Computed values

La2IrAu (#11) was studied in DFT (r2SCAN), where its B_0 equals 74 GPa.